{"formula": "H2B4O7", "sg": "P2_1", "xc": "a learned potential, on a structure that the potential relaxed and DFT didn't", "volume after relaxation with a machine-learning interatomic potential instead of DFT [Å³ per atom]": 7.43, "energy of formation ΔE_f from a machine-learned interatomic potential at the geometry optimized with that potential rather than DFT [eV/atom]": -2.315, "energy relative to competing phases from a machine-learning potential, on a geometry optimized with the potential but not with DFT [meV/atom]": 25, "lab value": "H2B4O7 (phase not stated): formation enthalpy -676.5 kcal/mol (298 K)"}
{"formula": "AsTeCl", "sg": "Pnma", "xc": "r2SCAN+rVV10", "net magnetic moment μ [μB per atom]": 0.0}
{"formula": "ErFeC", "sg": "P42/mmc", "xc": "DFT (r2SCAN)", "E(lowest non-altermagnetic order) − E(lowest altermagnetic order) [meV per magnetic atom]": -145.4}
{"formula": "Ta2Mn3Co", "sg": "R-3m", "xc": "DFT (r2SCAN)", "maximum atomic magnetic moment μ_max [μB]": 2.50, "saturation magnetisation μ_0M_s [T]": 1.06, "absolute spin polarisation at the Fermi level [%]": 9, "magnetic energy difference ΔE = E_other − E_FM (lowest-energy other order) [meV per magnetic atom]": 23}